Y_C in C in Fd-3m (ground-state structure at each charge state q) was studied in HSE06, where its transition level above the valence band top at a hydrostatic volume change of -1.5% (0/-1) equals 2.397 eV, its transition level above the valence band top at a hydrostatic volume change of +1.5% (0/-1) equals 2.359 eV, its transition level above the valence band top at -2% biaxial strain in the (001) plane in the most favourable orientation (0/-1) equals 2.312 eV, its transition level above the valence band top at +2% biaxial strain in the (001) plane in the most favourable orientation (0/-1) equals 2.121 eV, its transition level above the valence band top at -1% strain under uniaxial stress along [110] in the most favourable orientation (0/-1) equals 2.466 eV and its transition level above the valence band top at +1% strain under uniaxial stress along [110] in the most favourable orientation (0/-1) equals 2.445 eV.

Within HSE06, an As_Si-F_O pair in alpha-quartz SiO2 (ground-state structure at each charge state q) (remark: not checked against measurements) is found to have a transition level above the valence band top at a hydrostatic volume change of -1.5% (0/-2) of 6.971 eV, a transition level above the valence band top at a hydrostatic volume change of +1.5% (0/-2) of 7.006 eV, a transition level above the valence band top at -2% biaxial strain in the (001) plane (0/-2) of 6.955 eV, a transition level above the valence band top at -1% strain under uniaxial stress along [100] in the most favourable orientation (0/-2) of 6.982 eV and a transition level above the valence band top at +1% strain under uniaxial stress along [100] in the most favourable orientation (0/-2) of 6.966 eV.

Within HSE06, Rh_i in β-Si3N4 in P6_3/m (ground-state structure at each charge state q) (remark: the supercell may bias an open shell's anisotropy; not checked against measurements) is found to have a transition level above the valence band top at a hydrostatic volume change of -1.5% (0/-1) of 3.857 eV, a transition level above the valence band top at a hydrostatic volume change of +1.5% (0/-1) of 3.881 eV, a transition level above the valence band top at -2% biaxial strain in the (001) plane (0/-1) of 3.646 eV, a transition level above the valence band top at +2% biaxial strain in the (001) plane (0/-1) of 4.045 eV and a transition level above the valence band top at +1% strain under uniaxial stress along [100] in the most favourable orientation (0/-1) of 3.913 eV.

A V_O-H_i pair in α-quartz GeO2 in P3_121 (ground-state structure at each charge state q) was studied in HSE06 (remark: not checked against measurements), where its transition level above the valence band top at a hydrostatic volume change of -1.5% (+1/-1) equals 4.696 eV, its transition level above the valence band top at a hydrostatic volume change of +1.5% (+1/-1) equals 4.698 eV, its transition level above the valence band top at -2% biaxial strain in the (001) plane (+1/-1) equals 4.707 eV, its transition level above the valence band top at +2% biaxial strain in the (001) plane (+1/-1) equals 4.674 eV, its transition level above the valence band top at -1% strain under uniaxial stress along [100] in the most favourable orientation (+1/-1) equals 4.706 eV and its transition level above the valence band top at +1% strain under uniaxial stress along [100] in the most favourable orientation (+1/-1) equals 4.691 eV.

Within HSE06, Pd_Al in aluminum nitride (AlN) (ground-state structure at each charge state q) (remark: not checked against measurements) is found to have a transition level above the valence band top at a hydrostatic volume change of -1.5% (+1/0) of 1.190 eV, a transition level above the valence band top at a hydrostatic volume change of +1.5% (+1/0) of 1.118 eV, a transition level above the valence band top at -2% biaxial strain in the (001) plane (+1/0) of 1.171 eV, a transition level above the valence band top at +2% biaxial strain in the (001) plane (+1/0) of 1.123 eV, a transition level above the valence band top at -1% strain under uniaxial stress along [100] in the most favourable orientation (+1/0) of 1.162 eV and a transition level above the valence band top at +1% strain under uniaxial stress along [100] in the most favourable orientation (+1/0) of 1.146 eV.

A C_i-H_i pair in 4H-SiC (ground-state structure at each charge state q) was studied in HSE06 (remark: not checked against measurements), where its transition level above the valence band top at a hydrostatic volume change of -1.5% (+1/0) equals 1.325 eV, its transition level above the valence band top at a hydrostatic volume change of +1.5% (+1/0) equals 1.278 eV, its transition level above the valence band top at -2% biaxial strain in the (001) plane (+1/0) equals 1.346 eV, its transition level above the valence band top at +2% biaxial strain in the (001) plane (+1/0) equals 1.091 eV, its transition level above the valence band top at -1% strain under uniaxial stress along [100] in the most favourable orientation (+1/0) equals 1.210 eV and its transition level above the valence band top at +1% strain under uniaxial stress along [100] in the most favourable orientation (+1/0) equals 1.224 eV.

Within HSE06, Ir on Al's site in α-Al2O3 in R-3c (in its lowest form at each charge) (remark: the supercell may bias an open shell's anisotropy; not checked against measurements) is found to have a transition level above the valence band top at a hydrostatic volume change of -1.5% (+1/0) of 2.383 eV, a transition level above the valence band top at a hydrostatic volume change of +1.5% (+1/0) of 2.381 eV, a transition level above the valence band top at -2% biaxial strain in the (001) plane (+1/0) of 2.325 eV, a transition level above the valence band top at +2% biaxial strain in the (001) plane (+1/0) of 2.208 eV, a transition level above the valence band top at -1% strain under uniaxial stress along [100] in the most favourable orientation (+1/0) of 2.375 eV and a transition level above the valence band top at +1% strain under uniaxial stress along [100] in the most favourable orientation (+1/0) of 2.357 eV.

Within HSE06, a F_O-W_Hf pair in ordered Hf0.5Zr0.5O2 in Pc (ordered alloy, lowest-energy configuration for each charge state) (remark: the supercell may bias an open shell's anisotropy; not checked against measurements) is found to have a transition level above the valence band top at a hydrostatic volume change of -1.5% (0/-1) of 4.793 eV, a transition level above the valence band top at a hydrostatic volume change of +1.5% (0/-1) of 4.736 eV, a transition level above the valence band top at -2% biaxial strain in the (001) plane (0/-1) of 4.737 eV, a transition level above the valence band top at +2% biaxial strain in the (001) plane (0/-1) of 4.733 eV, a transition level above the valence band top at -1% strain under uniaxial stress along [100] (0/-1) of 4.730 eV and a transition level above the valence band top at +1% strain under uniaxial stress along [100] (0/-1) of 4.794 eV.

Ti on Ge's site in diamond-cubic Ge in Fd-3m (in its lowest form at each charge) was studied in HSE06, where its transition level above the valence band top at a hydrostatic volume change of -1.5% (0/-1) equals 0.381 eV, its transition level above the valence band top at a hydrostatic volume change of +1.5% (0/-1) equals 0.346 eV, its transition level above the valence band top at -2% biaxial strain in the (001) plane in the most favourable orientation (0/-1) equals 0.236 eV, its transition level above the valence band top at +2% biaxial strain in the (001) plane in the most favourable orientation (0/-1) equals 0.116 eV, its transition level above the valence band top at -1% strain under uniaxial stress along [110] in the most favourable orientation (0/-1) equals 0.290 eV and its transition level above the valence band top at +1% strain under uniaxial stress along [110] in the most favourable orientation (0/-1) equals 0.306 eV.

A N_O-Li_i pair in monoclinic HfO2 (ground-state structure at each charge state q) was studied in HSE06 (remark: the pair may not be bound; the supercell may bias an open shell's anisotropy; not checked against measurements), where its transition level above the valence band top at a hydrostatic volume change of -1.5% (+3/+2) equals 1.424 eV, its transition level above the valence band top at a hydrostatic volume change of +1.5% (+3/+2) equals 1.428 eV, its transition level above the valence band top at -2% biaxial strain in the (001) plane (+3/+2) equals 1.416 eV, its transition level above the valence band top at -1% strain under uniaxial stress along [100] (+3/+2) equals 1.422 eV and its transition level above the valence band top at +1% strain under uniaxial stress along [100] (+3/+2) equals 1.403 eV.

Within HSE06, C_i in monoclinic Ga2O3 (ground-state structure at each charge state q) (remark: not checked against measurements) is found to have a transition level above the valence band top at a hydrostatic volume change of -1.5% (+4/+2) of 2.263 eV, a transition level above the valence band top at a hydrostatic volume change of +1.5% (+4/+2) of 2.318 eV, a transition level above the valence band top at -2% biaxial strain in the (001) plane (+4/+2) of 2.162 eV, a transition level above the valence band top at +2% biaxial strain in the (001) plane (+4/+2) of 2.335 eV, a transition level above the valence band top at -1% strain under uniaxial stress along [100] (+4/+2) of 2.287 eV and a transition level above the valence band top at +1% strain under uniaxial stress along [100] (+4/+2) of 2.292 eV.

Within HSE06, Os_Zr in m-ZrO2 (ground-state structure at each charge state q) (remark: the supercell may bias an open shell's anisotropy; not checked against measurements) is found to have a transition level above the valence band top at a hydrostatic volume change of -1.5% (0/-1) of 3.587 eV, a transition level above the valence band top at a hydrostatic volume change of +1.5% (0/-1) of 3.544 eV, a transition level above the valence band top at -2% biaxial strain in the (001) plane (0/-1) of 3.761 eV, a transition level above the valence band top at +2% biaxial strain in the (001) plane (0/-1) of 3.417 eV, a transition level above the valence band top at -1% strain under uniaxial stress along [100] (0/-1) of 3.606 eV and a transition level above the valence band top at +1% strain under uniaxial stress along [100] (0/-1) of 3.505 eV.